Simulation summary

Calculations on B substituting for Ga adjacent to Ca substituting for Ga in wurtzite GaN (charge 0, spin 1/2, about Cs symmetry, nucleus: B with 3 N at 1.45 to 1.54 Å, part of the defect, 2.9 Å from the atom with the most spin) with hybrid DFT (HSE06) (remark: in a test radical the isotropic part was over 25% off the all-electron value) yield a smallest-magnitude principal value of the ¹¹B hyperfine tensor of -0.66 MHz, a principal ¹¹B hyperfine coupling constant with the second-largest absolute value of -0.79 MHz, a largest-magnitude principal value of the ¹¹B hyperfine tensor of 1.15 MHz and a part of the ¹¹B hyperfine constant a_iso due to core-electron spin polarization of 0.66 MHz. With DFT (r2SCAN), we obtain for a Zn atom (bonded to 4 O; 3.38 Å from the defect) at an O vacancy (charge +2; the missing O was bonded to 1 Ga and 2 Zn; nearest metals Zn at 2.0 Å, Ga at 2.0 Å, Zn at 2.2 Å, Ga at 3.2 Å and Zn at 3.2 Å) in amorphous gallium zinc oxide with an atomic Ga:Zn ratio of 1:2 (remark: such values missed their lab check; a learned potential made the glass; includes a lasting rearrangement of the glass) a ⁶⁷Zn quadrupole coupling C_Q (eQV_zz/h) of 19.7 MHz and a quadrupolar asymmetry parameter ηQ of 0.76. With r²SCAN+rVV10//rev-vdW-DF2, we obtain for SiHI2 adsorbed on Si-terminated CoSi2(111) precovered with 0.7 iPr-dad per nm² (1.49 nm² cell, iPr-dad: 1,4-diisopropyl-1,4-diazabutadiene) (remark: the same calculation in rev-vdW-DF2 missed its lab check on clean surfaces) a formation energy (gas-phase references: HI, SiH4, H2) of -3.16 eV. Calculations on O_i at the SiO2/Al0.25Ga0.75N interface for both polarities of Al0.25Ga0.75N (2.4 Å into the Al0.25Ga0.75N from interface 2, the N face, (000-1), of Al0.25Ga0.75N against SiO2, bonded to 2 Al + 2 Ga at charge +2, bonded to 2 Al + 1 Ga at charge -2) with TASK (remark: one site in one model; a metastable level in HSE06; includes a wider rearrangement of the stack; the defect moves or rebonds away from this site; its depth differs with its charge; the same calculation in HSE06 missed its lab check) yield an ε(+2/+1) − E_VBM, Al0.25Ga0.75N of 1.31 eV and an ε(+1/0) − E_VBM, Al0.25Ga0.75N of 1.14 eV. Calculations on the third transition state (TS3) in the aqueous H2O2 oxidation of the Ga-P bond of the Ga(OH)2(H2O)-PH2 cluster model of GaP (3 further explicit waters, etchant at 1 mol/L, multistep oxidation; at this point: P-O forms, Ga-P breaks, O-O breaks and H transfer) with ωB97M-V/SMD//B3LYP-D4 (remark: probably too high, as this functional overestimates saddles with a long O-O bond) yield a Ga(central)–P(leaving) Wiberg index of 0.22, an intrinsic atomic orbital partial charge on the central gallium atom of 1.31 e and an IAO charge q(P) of the leaving atom of 0.37 e. Calculations on Zn in an interstitial position in ordered Sc0.125Al0.875N (Cm) (chemically ordered alloy) with hybrid DFT (HSE06) (remark: a charge may not be stable; a lower state may be missing; not converged with the cell's size; the host's gap may be too narrow; this method missed its lab check) yield an E_CBM - E(-/2-) of 0.17 eV. With PBEsol on r²SCAN+rVV10 geometries, we obtain for a shorted capacitor with a tetragonal PbTiO3 (001) ferroelectric layer (P4mm) on SrRuO3(001) with SrO termination and under Pd(001) (17 cation planes thick, ending in TiO2, cubic perovskite SrRuO3 and fcc Pd strained to fit the film, abrupt single-domain model, at the bottom electrode) (remark: the same calculation in r2SCAN+rVV10 missed its lab check; sensitive to spin; a band edge is near the Fermi level in r2SCAN+rVV10, so carriers may spill into the film; carriers spilled into the film in r2SCAN+rVV10, so barriers and fields reflect a pinned band edge, not the interface; includes any change in the interface's bonding) a change in the interfacial barrier EC − EF on ferroelectric switching (P away from minus toward the electrode) of 1.46 eV. With r²SCAN ΔSCF on r²SCAN+rVV10 geometries, we obtain for a C atom (in CH3AlCl; bonded to 3 H and Al) of reacted AlMe2Cl (split into CH3AlCl2 (with Cl from the slab, on Cl) and CH3 (on Si)) on low-cristobalite SiO2(101) with surface chlorine at an areal density of 4.9 nm⁻² (0.61 nm⁻² coverage) (remark: not checked against measurements; other products may be lower) a C 1s photoelectron binding-energy shift ΔEb, taking C bonded to 3 H and Al in gaseous AlCl(CH3)2 as zero of -0.80 eV, an initial-state part of the C 1s binding-energy shift relative to C bonded to 3 H and Al in gas-phase AlMe2Cl of -0.03 eV and a final-state relaxation contribution to the C 1s BE shift with respect to the C atom bonded to 3 H and Al in the gas-phase dimethylaluminum chloride molecule of -0.77 eV. With r²SCAN + one-dimensional multiphonon theory with HSE06 coupling, we obtain for C substituting for Si adjacent to a missing N atom in β-Si3N4 (N sublattice position coordinated by 3 Si atoms, mean separation 1.73 Å, total spin magnetization 1 μB (charge state 0), 0 μB (charge state -1), metastable state of the -1 defect) (remark: other routes probably dominate; such values missed their lab check badly, and real capture can be far faster) a hole capture cross-section σp at 300 K via direct multiphonon emission, defect charge q = -1 before capture of 8.2e-19 cm². Calculations on the aqueous cleavage of the In-O bond of In(OH)2(H2O)-OIn(OH)2(H2O) (a cluster model of In2O3) by HF2⁻ (3 further explicit waters, etchant at 1 mol/L, a path on which the metal first binds the new group) with ωB97M-V/SMD//B3LYP-D4 (remark: this method missed its lab check; includes the metal's uptake of water; the metal may hold too few waters; forms with a further bridge, which can be much lower, were left out) yield a ΔG of the reactant complex vs. separated reactants (25 °C) of -63.5 kJ/mol, a G(TS1) − G(separated reactants) for In-F formation and In-O cleavage at 25 °C of -34.3 kJ/mol and a free energy of intermediate 1 (bond not yet cleaved, new ligand other than water bound to the metal) at 25 °C with respect to the separated reactants of -83.4 kJ/mol. Calculations on a Cl atom (bonded to Hf, and to 2 Hf of the surface) of intact adsorbed HfCl4 on clean monoclinic HfO2(001) surface (0.95 nm⁻² coverage) with r²SCAN ΔSCF on r²SCAN+rVV10 geometries (remark: not checked against measurements; the surface is metastable, as it has a lower form; partly dissociated, with a bond stretched by over 18%; a bond of the surface opens) yield a Cl 2p3/2 XPS chemical shift referenced to the Cl atom bonded to Hf in the free HfCl4 molecule of -1.11 eV, an initial-state contribution to the chlorine 2p3/2 chemical shift from chlorine bonded to hafnium in HfCl4 vapour of 0.29 eV and a final-state term of ΔBE(Cl 2p3/2) vs. gas-phase HfCl4 (reference Cl bonded to Hf) of -1.40 eV. Calculations on a single H substituting for one O in amorphous Sn–Zn oxide of composition Sn:Zn = 2:1 (site-averaged) with DFT (r2SCAN) (remark: a learned potential made the glass; not checked against measurements; in r2SCAN it would probably ionise first at some sites) yield a lowest single-hop barrier from metal-bound H to hydroxyl, charge state +1 of 1.06 eV. Calculations on W substituting for In adjacent to a missing Ga atom in InGaZnO4 (P2/m) (cation-ordered model, 6-fold O-coordinated In site, mean neighbour distance 2.19 Å, spin moment 2 μB at charge +2 and 1 μB at charge +1) with HISS + one-dimensional multiphonon theory with HSE06 coupling (remark: from an extrapolated curve; other routes probably dominate; such values missed their lab check badly, and real capture can be far faster) yield an electron-capture cross section of the +2 charge state at 300 K, direct multiphonon process of 5.1e-19 cm². Calculations on the NbOI2-type NbOF2 monolayer (in a form with the cell's two metals shifted opposite ways, on its own relaxed lattice) with r²SCAN+rVV10 (remark: not checked against measurements) yield an E_rel (reference: polar structure) of -17.61 meV per 8-atom cell. Calculations on a Ga-on-As antisite defect adjacent to S substituting for As in cubic GaAs (ground-state structure at each charge state q) with DFT (r2SCAN) yield a lowest of the three principal elastic dipole components, charge -1, Fermi level pinned to the VBM (positive = lattice dilation) of 0.2 eV, a middle of the three eigenvalues of the elastic dipole P, charge state q = -1, Fermi level pinned at the VBM, P > 0 for expansion of 0.8 eV and a maximum eigenvalue of the elastic dipole tensor Pij for q = -1 and EF = E_VBM (positive = expansive) of 1.5 eV. Calculations on a shorted KNbO3 FeCAP (P4mm phase, (001) orientation) with NbO2-terminated SrNbO3(001) on both sides (17 cation planes thick, ending in KO, cubic perovskite SrNbO3 strained to fit the film, started as one domain, polarity named as it started, at the interface that the polarization points toward) with r²SCAN+rVV10 (remark: not checked against measurements; the film split into two opposed domains, so its polarization and field are only means) yield a 2D density of O(film)···Nb(electrode) close contacts of 6.3 per nm², a minimum distance between O in the film and Nb in the electrode of 1.85 Å, a mean separation of film O and electrode Nb atoms in contact across the interface of 1.85 Å, a 2D density of K(film)···O(electrode) close contacts of 25.4 per nm², a minimum distance between K in the film and O in the electrode of 3.03 Å and a mean separation of film K and electrode O atoms in contact across the interface of 3.03 Å. Calculations on solid Ti(C4H12AsClN2)(NMe2)Cl3 (C4H12AsClN2 has SMILES CN(C)[As](Cl)N(C)C) (molecular crystal, space group P21/c, 4 formula units per primitive cell) with r²SCAN-D4//rev-vdW-DF2 (remark: the same calculation in rev-vdW-DF2 missed its lab check on differences between like compounds) yield a sublimation enthalpy ΔH_sub at 298 K of 112.0 kJ/mol. Calculations on the reaction Rh(acac)3* → Rh(CH3C(O)CHC(CH2)O)(acac)2* + H* on Rh(211) precovered with 0.6 CH3 per nm² (1.78 nm² cell, acac: acetylacetonate) with optB88-vdW//rev-vdW-DF2 (remark: the same calculation in rev-vdW-DF2 missed its lab check on clean surfaces' barriers) yield an Ea from the adsorbed reactant of 0.64 eV and a transition-state destabilization relative to the clean surface, both energies referenced to the gas (positive = less stable) of 0.02 eV. With RPBE//rev-vdW-DF2, we obtain for Ru(C2H5)Cp(CO)2 adsorbed on Ru(0001) precovered with 7.5 CO per nm² (in-plane cell area 1.59 nm²) (remark: the same calculation in rev-vdW-DF2 missed its lab check on clean surfaces) a surface binding energy of the adsorbate, Eb (negative if bound) of 1.55 eV and a ΔΔE_ads vs. clean surface (positive = weaker binding) of 1.90 eV. With rev-vdW-DF2, we obtain for the reaction AlHI* → AlH* + I* on Al-terminated D023-ZrAl3(110) (remark: this method puts whole depositions too far uphill) a ΔEr (each adsorbed species calculated separately) of -0.13 eV. Calculations on decohesion at a (100) layer of phosphorus atoms substituting for molybdenum in Mo (Im-3m) (2.52 P atoms/nm² (1 per 4 primitive surface cells), charge-neutral supercell, cleaved between atomic layers 1.58 Å apart) with DFT (r2SCAN) (remark: r2SCAN probably overstates the clean faces' magnetism) yield a decohesion energy without relaxation at a separation of 0.25 Å beyond the equilibrium interplanar spacing of 0.442 J/m2, a decohesion energy without relaxation at a separation of 0.45 Å beyond the equilibrium interplanar spacing of 1.132 J/m2, a decohesion energy without relaxation at a separation of 0.58 Å beyond the equilibrium interplanar spacing of 1.635 J/m2, a decohesion energy without relaxation at a separation of 0.65 Å beyond the equilibrium interplanar spacing of 1.907 J/m2, a decohesion energy without relaxation at a separation of 0.9 Å beyond the equilibrium interplanar spacing of 2.835 J/m2 and a decohesion energy without relaxation at a separation of 1.4 Å beyond the equilibrium interplanar spacing of 4.324 J/m2. Calculations on an O atom (bonded to 3 Ga; 3.52 Å from the defect) at interstitial H (charge -1; as a hydroxyl; nearest metals Ga at 2.2 Å, Ga at 2.3 Å, In at 2.7 Å, Ga at 3.3 Å and Ga at 3.6 Å) in amorphous indium gallium oxide with an atomic In:Ga ratio of 1:5 with LAK on r²SCAN geometries (remark: such values missed their lab check; a learned potential made the glass; the structure isn't a minimum in HSE06; it may ionize in a larger cell; metals trap two of the electrons, and in HSE06 such forms are almost never as stable as charge +1) yield a ¹⁷O quadrupolar coupling constant C_Q of 3.77 MHz. Calculations on a 3-atom Ir cluster on hydroxylated α-Al2O3(0001), with 15.3 bridging OH per nm² (lowest form found, unreacted with the surface) with rev-vdW-DF2 (remark: the same calculation in r2SCAN+rVV10 missed its lab check; the intact adatom is only metastable) yield an energy released per atom when isolated adatoms aggregate into the cluster (positive if exothermic) of 2.23 eV and an energy to remove one atom from the cluster as an isolated adatom of 3.28 eV. With r²SCAN+rVV10//rev-vdW-DF2, we obtain for the fragmentation of adsorbed SiH2I2 into adsorbed SiHI2 and one hydrogen adatom on the Si-terminated (111) face of C54 TiSi2 precovered with bromine at an areal density of 8.8 atoms/nm² (in-plane cell area 1.36 nm²) (remark: the same calculation in rev-vdW-DF2 missed its lab check on clean surfaces' barriers; the layer has a lower arrangement that the search missed; the barrier may be too high, as the path starts above the reactants' lowest state; the surface itself rearranges; counts from the reactant's rearranged layer; the top may be too high, as its layer is in a higher form than the reactant's; the search may have missed a lower arrangement of the layer; may include a further rebuilding of the surface; the layer is metastable) a TS energy vs. gas-phase reactant of 1.79 eV.